Simulation summary

Calculations on L12 Ag3Mg (Pm-3m, cubic) with TASK (remark: not checked against measurements) yield an areal ballistic conductance for transport normal to the (001) plane of 0.822 ×10¹⁵ S/m², an areal ballistic conductance for transport normal to the (110) plane of 0.890 ×10¹⁵ S/m², an areal ballistic conductance for transport normal to the (111) plane of 0.873 ×10¹⁵ S/m² and an average Sharvin conductance per unit area over all plane orientations of 0.863 ×10¹⁵ S/m².
With r2SCAN+rVV10//rev-vdW-DF2, we obtain for the reaction Ir(EtCp)(cod)(g) + 9/4 CH3OH(g) → Ir(s) + 15/2 C2H4(g) + 9/4 CO(g) (cod: 1,5-cyclooctadiene) (remark: this method missed its lab check, putting depositions too far uphill) a ΔE_elec of reaction of 6.38 eV, a reaction free energy at 200 °C with each gas at 1 bar of 0.37 eV, a reaction free energy at 300 °C with each gas at 1 bar of -0.74 eV and a reaction free energy at 400 °C with each gas at 1 bar of -1.84 eV.
With RPBE on r2SCAN geometries, we obtain for Ni on Al's site at the antiphase boundary on (112) in NiAl (Pm-3m) (with a shift of 1/2[11-1]) (remark: not checked against measurements) a segregation energy at the site closest to the fault plane (negative = bound) of -0.524 eV.
With B3LYP-D4/C-PCM with no outer waters, we obtain for [Cu(OH)4]²⁻(aq) (square planar, doublet) a highest ν_harm of 3810 cm^-1.
With DD-r2SCAN, we obtain for gallium on the nitrogen site in hexagonal GaN (total magnetic moment 1 μB for q = -1 and 0 μB for q = -2) (remark: the carrier changes its orbital on the way; such barriers missed their lab check, and real ones can be far lower) an electron capture barrier E_b (classical, CCD, initial charge state q = -1) of 0.03 eV and a nonradiative electron capture barrier in the Marcus approximation, charge state -1 before capture of 0.03 eV.
With DFT-r2SCAN, we obtain for an O vacancy holding one H in amorphous InGaZnO4 (cooled at 270 K/ps) (charge 0, with H bonded to Ga at 1.59 Å, Ga at 1.74 Å, and 2.39 Å from the nearest O) (remark: a learned potential made the glass) a Q_B(H) of -0.43 e.
With rev-vdW-DF2//r2SCAN+rVV10, we obtain for iPrOH adsorbed on hydroxylated hexagonal La2O3(0001), with 10.0 OH per nm² (molecularly adsorbed at 0.83 per nm²) (remark: not checked against measurements; one of several forms of this termination; the surface is metastable, as it has a lower form) an E_ad (negative values indicate attraction to the surface) of -1.05 eV.
Calculations on I abstraction from adsorbed SiI2OC(CH3)(CHC(CH3)(O)), giving SiIOC(CH3)(CHC(CH3)(O))* + I*, on Si-terminated NiSi2(111) with optB88-vdW//rev-vdW-DF2 (remark: not checked against measurements) yield a reaction energy with each species adsorbed separately of -0.22 eV.
Calculations on an ordered monolayer of the thiol C12H10S (R-SH → RS* + ½ H2, R = biphenyl-4-yl) on bare Mo(110) (4.09 molecules per nm², 2 per cell) with rev-vdW-DF2 (remark: this kind of calculation missed its lab check; such changes were mostly too negative) yield a work function shift ΔΦ on coating of -1.56 eV.
With PBEsol ΔSCF on r2SCAN+rVV10 geometries, we obtain for a surface O atom (bonded to 3 Hf; 1.8 Å below the surface's top heavy atom; one of 4 alike) of aminated m-HfO2(001) with 3.8 bridging NH2/nm² and 3.8 bridging OH/nm² (remark: its lab check passed, but had no case like this; the surface is metastable, as it has a lower form) an O 1s XPS binding energy on the vacuum scale with single-line experimental calibration of 534.69 eV and an O 1s core-level shift with respect to the substrate line of -0.12 eV.
Calculations on an O vacancy near the interface of amorphous HfO2 on amorphous In3GaZn2O8 (0.5 Å into the amorphous In3GaZn2O8 from interface 2, total charge 0, reaction: the O vacancy + H2 → 2 H on its cations) with r2SCAN + transition-state theory with a kT/h prefactor (remark: one path at one site in one model; may include a change elsewhere in the stack; a lower spin state wasn't relaxed; not checked against measurements) yield a zero-point-corrected log10 of the reverse reaction rate in s⁻¹ at 125 °C of 0.0 and a zero-point-corrected log10 of the reverse reaction rate in s⁻¹ at 400 °C of 5.5.
With DFT-r2SCAN, we obtain for interstitial Rh in alpha-Al2O3 (R-3c) (net spin 2 μB at charge +1 and 1 μB at charge 0) (remark: this method missed its lab check) a transition level ε(0/+) measured from the VBM of 4.83 eV and a transition level ε(0/+) measured down from the CBM of 2.32 eV.